First-principles data

With r²SCAN, we obtain for Sc2Ni2In [P4/mbm, #127] (remark: doubtful) an electronic DOS in a window of about ±0.2 eV centered on the Fermi energy of 0.696 states/eV per atom.
Calculations on the neutral point defect Vac_Fr in Fr2KRuF6 [Fm-3m, #225] (simulation box of 30 atoms) with r²SCAN yield a total spin magnetic moment of the cell of 4 μ_B and a maximum atom-resolved spin moment of 0.944 μ_B.
Calculations on LaPdSn [Pnma, #62] with PBEsol yield an electronic DOS in a window of about ±0.4 eV centered on the Fermi energy of 0.702 states/eV per atom, a Hill shear modulus of 29.12 GPa, a VRH-averaged elastic modulus E of 78.60 GPa, a polycrystalline Poisson's ratio ν (Hill average) of 0.349, a longitudinal sound speed in the polycrystalline material of 3.842 km s⁻¹ and a transverse elastic wave velocity in the polycrystal of 1.848 km s⁻¹.
Calculations on BaCaRh6Ge4 [P6/mmm] with PET-OMAD-S (machine-learned potential) yield a formation energy from the elements of -0.70 eV per atom.
Calculations on the neutral point defect Cl_i in ZnN6 [P1, #1] (28-atom simulation cell, Zn-rich chemical potentials) with PBEsol yield a formation energy E_f of 1.00 eV.
With r²SCAN, we obtain for CsGdTe4(100) [P4/nbm, #125] (film 6.8 angstroms in thickness) an electron affinity of 3.80 eV.
With PBEsol, we obtain for the (101) surface of Fe2CoB2 [P4/mbm] (7.6 Å film) an electronic DOS in a window of about ±0.2 eV centered on the Fermi energy of 0.959 states/eV per atom, a spin polarisation near the Fermi level of -35.24 % and a maximum atom-resolved spin moment of 2.187 μ_B.
With r2SCAN-L, we obtain for the neutral point defect Vac_Rh in ScHfRhZn [F-43m, #216] (simulation box of 32 atoms) an electronic DOS in a window of about ±0.4 eV centered on the Fermi energy of 0.730 states/eV per atom.
Calculations on the point defect Ni_Pt in LuPtAs [P63/mmc, #194] (site fraction 1/12) with r²SCAN yield an electronic DOS in a window of about ±0.4 eV centered on the Fermi energy of 0.247 states/eV per atom.
With r²SCAN, we obtain for the (100) surface of YVGe [P4/nmm] (9.6 Å film) (remark: doubtful) a magnetic moment of 0.06 μ_B/atom.
With r²SCAN, we obtain for TiMnIrSn(110) [F-43m, #216] (film 4.4 angstroms in thickness) (remark: doubtful) a magnetic moment of 0.76 μ_B/atom.
Calculations on In2Ga13Al9N15P9 [Cm] (middle pair) with r2SCAN+SOC (remark: doubtful: it includes the strain energy of another functional's geometry) yield an E(pair) − E(isolated defects) of -1.575 eV.